Simulation summary

At the r2SCAN+U level, Rb2PuTa2O7 in No. 139 shows a distance between the nearest tantalum and oxygen atoms of 1.85 Å, a distance between the nearest plutonium and oxygen atoms of 2.71 Å and a distance between the nearest rubidium and oxygen atoms of 2.86 Å.